Computed values

Q: What does HSE06 on r2SCAN geometries give for W on Si's site at the C core of the Lomer edge dislocation in SiC (space group F-43m) (Burgers vector 1/2⟨110⟩, line along ⟨110⟩, glide plane (001), core structure: 5/7 ring, one defect per 12.3 Å of line) (remark: not checked against measurements; the crystal between the cell's cores is strongly sheared)?
A: The equilibrium charge state q at the dislocation core for E_F = E_VBM + E_g/2 is 1 e, the most stable charge state in the bulk with the Fermi level at mid-gap is 1 e, the (+2/+1) transition level above the bulk valence band maximum for the defect at the dislocation core is 0.79 eV, the (+1/0) transition level above the bulk valence band maximum for the defect at the dislocation core is 1.20 eV, the charge transition level ε(+2/+1) in the bulk, relative to the VBM is 1.10 eV and the charge transition level ε(+1/0) in the bulk, relative to the VBM is 1.76 eV.

Task: estimate the HISS result for Sb_Ga in zinc blende gallium arsenide (space group F-43m) (spin state with total moment 1 μB for defect charge +1 and 0 μB for defect charge 0) (remark: such values missed their lab check).
Answer: free-to-bound emission linewidth at 0 K (electron capture in charge state +1) 0.09 eV and FWHM at 0 K of the luminescence from hole capture by a centre of charge 0 0.12 eV